Task: estimate the r2SCAN result for the (100) face of HfO2 (hafnium oxide) (P42/nmc, tetragonal) (7.1 Å film).
Answer: surface formation energy 1.26 J m⁻²

Task: estimate the LDA result for a sheet of Mo2S3Se (Pm) (2 layers) (remark: doubtful).
Answer: ionisation energy 5.94 eV

Task: estimate the HSE06 result for the (11-20) surface of AlBN2 (P3m1) (7.1 Å film).
Answer: calculated smallest valence-to-conduction band gap at the same k-point 3.639 eV

Q: What does PBE give for the Hg3Li(0001) surface (P63/mmc, hexagonal) (9.6 Å film)?
A: The work function is 3.88 eV.